Simulation summary

Formula, Case, Functional, Remark, d_min(N_ads-Hf_surf) [Å], Largest adsorption-induced change in Si-N bond length [Å], Largest adsorption-induced change in C-N bond length [Å], Largest adsorption-induced change in Si-C bond length [Å]
"SiMe2(NMe2)2 adsorbed on fluorinated monoclinic HfO2(-111), with 18.3 F per nm²", "molecular adsorbate, areal density 0.76 nm⁻²", r2SCAN+rVV10, "the surface is metastable, as it has a lower form; a bond of the surface opens", 2.34, 0.081, 0.050, -0.023